{"compound": "tetragonal As2MnRuSr(103) surface", "space_group": "I-4m2", "system": "top layer Ru, then As", "method": "r²SCAN", "E_vac − E_F [eV]": 4.05}
{"compound": "orthorhombic OTi3Zn(010) surface", "space_group": "Cmcm", "system": "top layer 2 Zn, then 2 Ti", "method": "r²SCAN", "E_vac − E_F [eV]": 4.11}
{"compound": "tetragonal La12Sn3Y(001) surface", "space_group": "P4/mmm", "system": "top layer 2 La, then LaSn, 2 La and LaSn", "method": "r²SCAN", "E_vac − E_F [eV]": 3.31}
{"compound": "orthorhombic AsFeTa(100) surface", "space_group": "Pnma", "system": "top layer Ta, then Ta", "method": "r²SCAN", "E_vac − E_F [eV]": 4.23}
{"compound": "tetragonal BaCuFeLuO5(103) surface", "space_group": "P4mm", "system": "top layer O, then Cu, a half-occupied layer of O and LuO", "method": "r2SCAN+U", "E_vac − E_F [eV]": 4.54}
{"compound": "hexagonal Al2ILa2(0001) surface", "space_group": "P6_3/mmc", "system": "top layer La, then Al", "method": "r2SCAN+rVV10", "E_vac − E_F [eV]": 3.11}
{"compound": "hexagonal BaLaPd4Sn2(0001) surface", "space_group": "P-6m2", "system": "top layer a half-occupied layer of Ba, then Pd", "method": "r²SCAN", "E_vac − E_F [eV]": 1.53}
{"compound": "ScRh2Si2", "space_group": "I4/mmm", "system": "(103) surface, ending in Rh over Si", "method": "r²SCAN", "E_vac − E_F [eV]": 4.50}
{"compound": "rhombohedral GeP3S4Y8(0001) surface", "space_group": "R-3m", "system": "top layer a half-occupied layer of S, then 4 Y", "method": "r²SCAN", "E_vac − E_F [eV]": 4.30}
{"compound": "tetragonal AsLa4S3(001) surface", "space_group": "I4/mmm", "system": "top layer La2AsS, then La2S2", "method": "r2SCAN+rVV10", "E_vac − E_F [eV]": 2.71}
{"compound": "Ga-1212 (Cu2GaO7Sr2Y)", "system": "(411) surface, top layer O, then O (out of Cu2O5) and Sr", "method": "r²SCAN", "E_vac − E_F [eV]": 4.32}
{"compound": "cubic GeSi64(110) surface", "space_group": "P-43m", "system": "top layer a half-occupied layer of Si, then GeSi16", "method": "r²SCAN", "E_vac − E_F [eV]": 5.09}
{"compound": "monoclinic Te4Ti3(40-1) surface", "space_group": "C2/m", "system": "top layer a half-occupied layer of TiTe2, then Ti", "method": "r2SCAN+rVV10", "E_vac − E_F [eV]": 3.97}
{"compound": "rhombohedral GeO2V(10-11) surface", "space_group": "R-3m", "system": "top layer a half-occupied layer of Ge, then O", "method": "r²SCAN", "E_vac − E_F [eV]": 4.74}
{"compound": "trigonal In3Ni2(0001) surface", "space_group": "P-3m1", "system": "top layer In, then Ni", "method": "r²SCAN", "E_vac − E_F [eV]": 4.28}
{"compound": "BaMg3Ge2", "space_group": "C2/m", "system": "(001) surface, ending in Mg over Ge", "method": "r²SCAN", "E_vac − E_F [eV]": 3.95}
{"compound": "trigonal Ga2LaRh2Sc(10-10) surface", "space_group": "P-3m1", "system": "top layer RhGa, then RhGa", "method": "r²SCAN", "E_vac − E_F [eV]": 4.39}
{"compound": "hexagonal BaNi9P5(10-10) surface", "space_group": "P6_3/mmc", "system": "top layer 2 P, then 2 Ni", "method": "r²SCAN", "E_vac − E_F [eV]": 3.68}
{"compound": "tetragonal AlCuGeSe4(110) surface", "space_group": "I-4", "system": "top layer a half-occupied layer of AlSe2, then Se", "method": "r²SCAN", "E_vac − E_F [eV]": 5.72}
{"compound": "LiAlSi", "space_group": "F-43m", "system": "(311) surface, ending in half a plane of Si over Al", "method": "r²SCAN", "E_vac − E_F [eV]": 4.24}
{"compound": "orthorhombic CLa3S2(001) surface", "space_group": "Fddd", "system": "top layer a half-occupied layer of La2S2, then S, C, 2 La, 2 La, C, S and La2S2", "method": "r²SCAN", "E_vac − E_F [eV]": 2.42}
{"compound": "Ni3Cu", "space_group": "C2/m", "system": "(001) surface, ending in half a plane of Cu over Ni", "method": "r²SCAN", "E_vac − E_F [eV]": 4.63}
{"compound": "cubic Laves phase Fe2Hf(111) surface", "system": "top layer a half-occupied layer of Hf, then 3 Fe", "method": "r²SCAN", "E_vac − E_F [eV]": 3.41}
{"compound": "orthorhombic CuFeGe2Mn(100) surface", "space_group": "Pmma", "system": "top layer a half-occupied layer of FeGe2, then MnCu", "method": "r²SCAN", "E_vac − E_F [eV]": 4.45}
{"compound": "hexagonal ErTlZn(11-24) surface", "space_group": "P6_3/mmc", "system": "top layer ErTlZn, then ErTlZn", "method": "r²SCAN", "E_vac − E_F [eV]": 3.80}
{"compound": "hexagonal Al2Au2Sn(0001) surface", "space_group": "P6_3/mmc", "system": "top layer a half-occupied layer of Sn, then Au", "method": "r²SCAN", "E_vac − E_F [eV]": 4.55}
{"compound": "tetragonal BiCu3S4(102) surface", "space_group": "I-42m", "system": "top layer S, then BiCu3S2", "method": "r²SCAN", "E_vac − E_F [eV]": 5.19}
{"compound": "tetragonal ordered Ta0.25Nb0.75Ru(001) surface", "space_group": "P4/mmm", "system": "top layer a half-occupied layer of Ru, then Nb, Ru and Ta", "method": "r²SCAN", "E_vac − E_F [eV]": 3.95}
{"compound": "beta1-NiZn(001) surface", "system": "top layer Ni, then Zn", "method": "r²SCAN", "E_vac − E_F [eV]": 4.77}
{"compound": "orthorhombic LaSn2(001) surface", "space_group": "Cmmm", "system": "top layer a half-occupied layer of La2Sn, then 3 Sn", "method": "r²SCAN", "E_vac − E_F [eV]": 2.77}
{"compound": "rhombohedral Al3CoTa2(0001) surface", "space_group": "R-3m", "system": "top layer 3 Al, then Ta", "method": "r²SCAN", "E_vac − E_F [eV]": 4.61}
{"compound": "tetragonal BBi2Sc4(101) surface", "space_group": "I4/mmm", "system": "top layer Sc, then ScB", "method": "r²SCAN", "E_vac − E_F [eV]": 3.42}